Calculated properties

AuIn2AgSn in Amm2 was studied in PBEsol (remark: doubtful: the cell and its end members may not have kept one structure), where its ΔE_mix vs. Fmm2 AuIn2Sn2 and Fmm2 AuIn2Ag2 equals 27.69 meV atom⁻¹.